First-principles data

[DFT-r2SCAN] CrFe₂Zn (space group Cmmm): Im ε_inter at ħω = 0.5 eV = 74, Im ε_inter at ħω = 0.75 eV = 55, Im ε_inter at ħω = 1 eV = 40, Im ε_inter at ħω = 1.25 eV = 34, Im ε_inter at ħω = 1.5 eV = 25, Im ε_inter at ħω = 2 eV = 24